Simulation summary

compound	symmetry	case	method	calculated direct gap Eg,dir [eV]
Al8 N1 P7	No. 160	-	r2SCAN	1.138
aluminum nitride (AlN)	-	sheet, biaxial strain ε∥ = -1.6%	HSE06	4.911
GeC	P63/mmc	-	PBE+D3(BJ)	1.296
Al3 In1 N4	No. 8	-	optB88-vdW	2.351
Al2 S1 Se1	No. 31	uniaxially strained by -1.6% along [100]	r2SCAN	2.112
In1 N2 Sc1	No. 166	-	GW (G0W0@PBE)	3.006
Al3 In1 O6	No. 8	-	HSE06@PBE	5.032
H3 Mg3 P1	No. 221	-	HSE06@PBE	3.511
Ba1 Cd1 F4	No. 166	-	HSE06	6.504
Al1 Ga4 N6 Y1	No. 8	-	PBE0@PBE	3.954
germanium monosulfide (GeS)	-	sheet, biaxial strain ε∥ = +1.5%	PBEsol	1.972
I1 Mg1 Sb1 Zn1	No. 156	-	r²SCANh	0.564